Computed values

rSCAN predicts that Zn₃Cd₃S₂SeTe₃ [Cm, no. 8] (remark: doubtful: it includes the strain energy of another functional's geometry) has a mixing energy relative to Cd₆S₂SeTe₃ and Zn₆S₂SeTe₃ in the Cm structure of 2.494 meV per atom.

LDA predicts that the (110) surface of TiNbO4 [I41md] (4.7 Å film) (remark: doubtful: it includes the strain energy of another functional's geometry) has a surface energy per unit area of 1.4 J/m².

HSE06+D3(BJ) gives neutral antisite platinum on the zirconium sublattice (Pt_{Zr}) (site 1 of 2) in Zr₂SnPtSe₈ [P3m1, no. 156] (36-atom simulation cell) a computed width of the largest electronic gap close to E_F of 0.666 eV and a computed E_LUMO − E_HOMO of 0.666 eV.

r²SCAN gives the (010) surface of SrCaAuAl [Amm2] (8.7 Å film) a density of states within about 0.2 eV of the Fermi energy of 0.747 states/eV per atom.

HSE06 predicts that CuAsSe (100) [Pnma, no. 62] (5.8 Å thick layer) (remark: doubtful: it includes the strain energy of another functional's geometry) has a surface energy per unit area of 0.3 J/m².

PBEsol predicts that neutral lithium at an interstitial site (Liᵢ) in Ga₃Al₅N₇As [Cm, no. 8] (supercell size: 32 atoms, reference: pure elements) has a defect formation enthalpy ΔH_f of 1.5 eV.

LDA gives a neutral Sc-on-Zn antisite in Sc3ZnO [Pm-3m] (40-atom cell, from the pure elements) (remark: doubtful: it includes the strain energy of another functional's geometry) a defect formation enthalpy ΔH_f of 2.1 eV.

PET-OMat-S (machine-learned potential) predicts that a neutral Mg vacancy in Mg2CrCo3S8 [R-3m] (28-atom cell, from the pure elements) (remark: not the ground state) has a defect formation enthalpy ΔH_f of 3.0 eV.

HSE06 predicts that a scandium substitutional (Sc_{Ta}) in Ta (tantalum) [Im3̄m, no. 229] (1-in-32 replacement) has a substitutional energy of 1.0 eV.

mBEEF predicts that neutral antisite aluminum on the yttrium sublattice (Al_{Y}) in YRhAl₅ [P4/mmm, no. 123] (56-atom simulation cell) has a density of states within about 0.4 eV of the Fermi energy of 0.287 states/eV per atom.

PBEsol predicts that Ni₂Ge (dinickel germanide) [P6̄2m, no. 189] has a V/N of 12 Å^3/atom.

HSE12s predicts that Ga₅PAs₄ (100) [I4̄m2, no. 119] (7.9 Å thick layer) has an IP of 5.5 eV.

r²SCAN gives HfPt₂Au (110) [P4/mmm, no. 123] (4.9 Å thick layer) a surface energy per unit area of 1.4 J/m².

LDA predicts that nitrogen-site chlorine (Cl_{N}) in zinc-blende gallium nitride (1-in-16 replacement) (remark: doubtful: it includes the strain energy of another functional's geometry) has a substitutional energy of 4.5 eV.

r²SCAN gives Au2Cu3Al2 [C2/m] a heat of formation of -0.2 eV per atom.

LDA gives lead-site tantalum (Ta_{Pb}) (site 1 of 2) in Pb₃O₄ (red lead) [Pbam, no. 55] (1-in-12 replacement) (remark: doubtful: it includes the strain energy of another functional's geometry) a substitutional energy of -6.4 eV.